First-principles data

formula; system; theory; remark; result
bcc Mo(110) / Pd3Si-terminated Fe2P-type Pd2Si(0001) junction; bottom-to-top order, 21:4 surface-cell match, maximum strain 1.6%, 14° twist between close-packed rows of successive crystals; LAK + Landauer transport; "the same calculation in r2SCAN missed its lab check on sharp joins of pure metals; an idealized interface; may not be converged"; "specific resistance 2.37 fΩ m²; mean electron reflection probability (incident from the lower Mo) 76.7 %; mean electron reflection probability (incident from the upper Pd2Si) 47.2 %; Landauer conductance per area 0.2619 ×10¹⁵ S/m²"
asymmetric 71° grain boundary (1 0 1)/(-4 3 -5) in D022 Al3Ti; -; r2SCAN + Landauer transport; this method missed its lab check on pure metals' clean boundaries; "specific resistance 2.72 fΩ m²; mean electron reflection probability (incident from the (1 0 1) grain) 60.1 %; mean electron reflection probability (incident from the (-4 3 -5) grain) 57.8 %; Landauer conductance per area 0.2168 ×10¹⁵ S/m²"